Computed values

At the HSE level, the (110) surface of Ti5Pt4Pd (P4/mmm) (5.9 Å film) (remark: doubtful: it includes the strain energy of another functional's geometry) shows a specific surface energy of 2.09 J/m^2. According to AM05, Nb2TiVS6O2 (C2/m) has a magnetization M of 0.17 μB/atom. At the HSE level, a sheet of ScGeTe3 (P21/m) (2 layers) shows a mean density of states in a window of roughly ±0.2 eV centred on EF of 0.290 states/eV per atom. According to r2SCAN+rVV10, the (10-11) face of Co2Sb3 (R-3c) (5.2 Å thin film) has a mean density of states in a window of roughly ±0.2 eV centred on EF of 0.995 states/eV per atom.